Calculated properties

Q: What does r2SCAN+rVV10 give for the etch step (*O)2Si(OH)2 + HF(g) → (*O)2SiF(OH) + H2O(g) (HF replacing OH, with a neighbouring group of the surface as the proton's relay) on amorphous SiO2 with 4.1 OH per nm² (at a site where one Si atom starts bonded to O at 1.60, O at 1.63, O at 1.64, O at 1.64 Å, 1.45 nm² cell) (remark: this method missed its lab check on barriers; one patch of a glass that a learned potential made; one site of one small amorphous model; the surface is metastable, as it has a lower form)?
A: The activation barrier (from the adsorbed state) is 0.84 eV, the transition-state energy (relative to the separated reactants) is 0.06 eV and the reverse barrier (from the adsorbed products) is 0.46 eV.